Calculated properties

trigonal Sr₂CaO₃ in P3̄m1, (0001)-plane biaxial strain: -2.4% | rigid-ion Morse (force field) | E_strain 7.870 meV per atom | mean in-plane stress (negative in compression) -3.443 GPa
rhombohedral NaLiSb₂F₁₂ in R3̄m, (101̄0)-plane biaxial strain: +1.6% | PET-OMat-S (machine-learned potential) | E_strain 1.005 meV per atom | mean in-plane stress (negative in compression) 0.577 GPa
orthorhombic Ag₂CuSn in Pmm2, under uniaxial strain of +1% in the [001] direction, other dimensions fixed | PET-OMat-S (machine-learned potential) | E_strain 0.598 meV per atom | uniaxial tensile stress (negative in compression) 0.958 GPa
Sn₄S₅Se₃, sheet, +1% in-plane uniaxial strain perpendicular to the shortest lattice vector, other dimensions fixed | PET-OMAD-S (machine-learned potential) | E_strain 0.813 meV per atom | σ2D (uniaxial, tensile positive) 0.641 N/m
Ti2SiGe in Pmmm, +1.6% uniaxial strain along [100] | MACE-MPA-0 (machine-learned potential) | E_strain 1.174 meV per atom | uniaxial tensile stress (negative in compression) 1.568 GPa
triclinic SnGeSi₄ in P1̄, under uniaxial strain of -1.5% in the [010] direction, other dimensions fixed | PBEsol | E_strain 2.471 meV per atom | uniaxial tensile stress (negative in compression) -2.358 GPa
Hf2Ti2CN3 in R3m, -1% biaxial strain in the (0001) plane | PET-OMat-S (machine-learned potential) | E_strain 3.469 meV per atom | mean in-plane stress (negative in compression) -5.109 GPa
monoclinic SnGe₂Te₃ in Cm, -3% equibiaxial strain in (100), other strain components zero | PBE (remark: doubtful) | E_strain 18.64 meV per atom
hexagonal TiCo₆Ge₆ in P6/mmm, (112̄0)-plane biaxial strain: -3.6% | CHGNet 0.3.0 (machine-learned potential) | E_strain 21.21 meV per atom | mean in-plane stress (negative in compression) -8.389 GPa
orthorhombic Li₄TeSeO₈ in Amm2, (001)-plane biaxial strain: -1.5% | PBEsol | E_strain 1.616 meV per atom | mean in-plane stress (negative in compression) -1.225 GPa
AgCuAl6 in P4/mmm, +0.8% biaxial strain in the (001) plane | PET-OMAD-S (machine-learned potential) | E_strain 0.710 meV per atom | mean in-plane stress (negative in compression) 0.823 GPa
tetragonal NaLiCu₂Se₂ in P4mm, under uniaxial strain of +3% in the [001] direction, other dimensions fixed | PBEsol | E_strain 1.354 meV per atom | uniaxial tensile stress (negative in compression) 0.904 GPa
rhombohedral ZrTi₂Nb₂N₅ in R3m, under uniaxial strain of -3.6% in the [0001] direction, other dimensions fixed | PBEsol | E_strain 19.87 meV per atom | uniaxial tensile stress (negative in compression) -17.40 GPa
MnP-type NiSi in Pnma, +3% biaxial strain in the (001) plane, other dimensions held | GFN1-xTB (tight binding) (remark: doubtful: it relaxed to a cell whose proportions differ from the given one's by over 8%) | E_strain 15.72 meV per atom | mean in-plane stress (negative in compression) 5.245 GPa
monoclinic InAu₇O₄ in C2/m, (100)-plane biaxial strain: +1% | TPSS | E_strain 0.186 meV per atom | mean in-plane stress (negative in compression) 0.172 GPa
hexagonal InTe (indium monotelluride) in P6₃/mmc, (0001)-plane biaxial strain: -3.6% | PET-MAD-S 1.6+D3(BJ) (machine-learned potential) | E_strain 21.42 meV per atom | mean in-plane stress (negative in compression) -2.858 GPa
monoclinic Sn₄PbGe₃ in Pm, under +2.25% shear between [010] and [001] | MACE-MPA-0 (machine-learned potential) | E_strain 0.427 meV per atom | τ 0.194 GPa
TiWO5 in Cc, +2.4% biaxial strain in the (100) plane, other dimensions held | PET-MAD-S 1.6 (machine-learned potential) | E_strain 4.589 meV per atom | mean in-plane stress (negative in compression) 2.284 GPa
cubic CoNi₃Si₈ in Pm3̄m, (111)-plane biaxial strain: -1% | GFN1-xTB (tight binding) | E_strain 1.026 meV per atom | mean in-plane stress (negative in compression) -1.279 GPa
PtZrSSe3, sheet, +0.75% biaxial strain in its plane | PBEsol | E_strain 1.049 meV per atom | mean in-plane 2D stress (positive = tensile) 0.641 N/m
orthorhombic Pb₄SSe₂Te in Pmm2, (001)-plane biaxial strain: -3% | rev-vdW-DF2 | E_strain 20.60 meV per atom | mean in-plane stress (negative in compression) -3.650 GPa
Sb₂STe₂, sheet, biaxial strain ε∥ = +1.2% | PET-OMAD-S (machine-learned potential) | E_strain 1.218 meV per atom | mean in-plane 2D stress (positive = tensile) 0.525 N/m
trigonal SiGe in P3m1, +2.4% strain applied along the [112̄0] axis | PET-OMat-S (machine-learned potential) | E_strain 4.821 meV per atom | uniaxial tensile stress (negative in compression) 2.928 GPa
beta-quartz silica, (0001)-plane biaxial strain: +0.5% | PBEsol | E_strain 0.280 meV per atom | mean in-plane stress (negative in compression) 0.722 GPa